Simulation summary

Calculations on solid Mo(C4H6)3 (C4H6 has SMILES C=CC=C) (molecular crystal, space group P63/m, 2 formula units per primitive cell, an ordered model of a disordered crystal) with rev-vdW-DF2 yield a ⟨Mo–C⟩ of 2.309 Å, a minimum intermolecular C–H distance of 2.73 Å, a min. intermol. H-H dist. of 2.28 Å and a min. intermol. C-C dist. of 3.64 Å.
With rev-vdW-DF2, we obtain for solid-phase Mo(C₆H₆)₂ (molecular crystal, space group Pa-3, 4 formula units per primitive cell, hypothetical packing copied from the Cr analogue) (remark: the crystal wasn't fully relaxed) a ⟨Mo–C⟩ of 2.281 Å, a minimum intermolecular C–H distance of 2.81 Å, a min. intermol. H-H dist. of 2.31 Å and a min. intermol. C-C dist. of 3.77 Å.
Calculations on solid Mo(C10H16Si)(CO)3 (C10H16Si has SMILES Cc1ccc([Si](C)(C)C)cc1) (molecular solid in P21/c, primitive cell of 4 formula units, assumed to pack like the corresponding chromium compound) with rev-vdW-DF2 yield a ⟨Mo–C⟩ of 2.243 Å, a minimum intermolecular O–H distance of 2.44 Å, a minimum intermolecular C–H distance of 2.77 Å, a minimum intermolecular O–C distance of 3.15 Å and a minimum intermolecular Mo–O distance of 4.03 Å.
Calculations on solid Mo(C8H11N)(CO)3 (C8H11N has SMILES CN(C)c1ccccc1) (molecular crystal, space group P-1, 4 formula units per primitive cell, hypothetical packing copied from the Cr analogue) with rev-vdW-DF2 yield a ⟨Mo–C⟩ of 2.265 Å, a minimum intermolecular O–H distance of 2.30 Å, a minimum intermolecular C–H distance of 2.64 Å, a minimum intermolecular O–C distance of 2.99 Å and a minimum intermolecular Mo–C distance of 4.29 Å.